According to RPBE//rev-vdW-DF2, Ir(111)-adsorbed SiH₂N(C(CH₃)(NCH₃))(CH₃) (remark: the same calculation in rev-vdW-DF2 missed its lab check) has a formation energy with CH₄(g), NH₃(g), SiH₄(g) and H₂(g) as reference species of 4.35 eV.
According to HSE06, O interstitial in amorphous Ga₂O₃ (site whose q = 0 relaxed structure is a peroxide, Ga–O distances 1.97 and 1.98 Å to one O and 1.94 and 1.95 Å to its partner, n-type limit with E_F at the CBM, ½O₂ reservoir) (remark: a learned potential made the glass; not checked against measurements, and a related check on crystals missed; a single hole may be bound too weakly; one site in one model) has an energy required to form the defect in charge state -1 of -0.32 eV.
At the r2SCAN+rVV10//rev-vdW-DF2 level, SiHOC(CH3)(CHC(CH3)(O)) adsorbed on Ni/Si-terminated NiSi(010) (axes b < a < c) (remark: the same calculation in rev-vdW-DF2 missed its lab check) shows a formation energy with CH₄(g), H₂O(g), SiH₄(g) and H₂(g) as reference species of 2.60 eV.
According to rev-vdW-DF2, CHNCH on Si-terminated CoSi₂(111) (remark: this method missed its lab check) has a reaction energy to form it from the gases CH₄, NH₃ and H₂ of 3.39 eV.
According to HISS, amorphous indium zinc oxide (1:3 In:Zn) with one O replaced by Cl (oxygen position formerly bound to indium at 2.08, 2.11 and 2.35 Å and zinc at 2.15 Å, Fermi level at the bottom of the conduction band, relative to half a molecule each of Cl₂ and O₂) (remark: a learned potential made the glass; not checked against measurements; one site in one model; in a larger cell the conduction band may take its electrons) has an energy required to form the defect in charge state -1 of 4.55 eV.
According to r²SCAN, amorphous gallium zinc oxide (1:5 Ga:Zn) with one O replaced by N (Fermi level at the conduction band edge, reference states ½N₂ and ½O₂, oxygen site with original nearest neighbors Ga (1.82 Å) and Zn (1.94, 2.07, 2.11 Å)) (remark: a learned potential made the glass; not checked against measurements, and a related check on crystals missed; one site in one model; includes a lasting rearrangement of the glass) has an energy required to form the defect in charge state +1 of 5.25 eV and an energy required to form the defect in charge state -1 of 3.94 eV.
According to HSE06, interstitial F in a non-crystalline In-Ga-Zn mixed oxide (In:Ga:Zn = 1:2:1 by moles of metal) (fluoride when the charge is -1, with F bonds of 1.98 Å to Zn, 1.99 Å to Ga and 2.10 Å to a second Zn, Fermi level at the CB minimum, μ_F taken from ½F₂) (remark: a learned potential made the glass; not checked against measurements; one site in one model) has an energy required to form the defect in charge state -1 of -3.20 eV.
According to HISS, one added water molecule (whole or as two hydroxyls) in amorphous Ga-Zn oxide (Ga:Zn = 2:1) (at a site beside a void where it rests at charge 0 as two hydroxyls, with O bonded to Zn at 1.98 Å, Zn at 2.31 Å, and O bonded to Ga at 1.91 Å, Zn at 1.98 Å, Fermi level at the conduction band minimum, against water vapour) (remark: a learned potential made the glass; not checked against measurements, and a related check on crystals missed; without dispersion; one site in one model; includes a lasting rearrangement of the glass) has an energy required to form the defect in charge state 0 of -0.38 eV.